Computed values

Oxygen dissolved at low concentration in ScZrC [R-3m] was studied in r2SCAN, where its E_sol(O_C) equals -6.97 eV, its solution energy of O on the C site at saturation equals -0.12 eV and its O_C defect relaxation volume ΔV_rel equals -5.6 Å^3. Within r2SCAN, La2Ti3O9 [Imma] is found to have a V/N of 12.6 Å^3/atom. Within r²SCAN+rVV10, K2BiSbTe4 [R-3m] is found to have a rigidity modulus of 18 GPa and a tensile modulus of 45 GPa. Within r2SCAN, PaTaC2 (101) [Pnma] is found to have a specific surface energy of 2.65 J/m2. Within PBEsol, TaMo2C3 [P63/mmc] is found to have a V/N of 10.5 Å^3/atom. Ca2Ti5O9 [Pmm2] was studied in r²SCAN+U, where its mass per unit volume equals 4.10 g/cm³ and its formation energy ΔEcp relative to the most competing phases equals 158 meV/atom. CsTaN2 [I-42d] was studied in r²SCAN+rVV10, where its mass per unit volume equals 6.79 g/cm³, its formation energy ΔEcp relative to the most competing phases equals -255 meV/atom and its E_coh equals 5.85 eV per atom. Within r2SCAN, NaSr4SiS4 [Pban] is found to have a calculated electronic band gap of 1.22 eV.